* TiTa7 (space group P4/mmm): SevenNet-l3i5 (machine-learned potential) lowest q = 0 optical phonon frequency ν_opt (minus sign if imaginary) 75.33 cm-1
* W2CrFe (space group Fm-3m), on the lattice of Ta2CrFe: MACE-MPA-0 (machine-learned potential) lowest q = 0 optical phonon frequency ν_opt (minus sign if imaginary) 120.3 cm-1
* HfPtSSe3 (space group P3m1), +4.5% biaxial strain in the (0001) plane: r2SCAN+D3(BJ) lowest q = 0 optical phonon frequency ν_opt (minus sign if imaginary) 23.84 cm-1
* VNi5 (space group F-43m), on the lattice of ZrNi5: r²SCAN lowest q = 0 optical phonon frequency ν_opt (minus sign if imaginary) 58.57 cm-1